Computed values

When Mg2HfIn [P4/mmm] is calculated with r2SCAN meta-GGA, the formation energy is -0.1 eV/atom.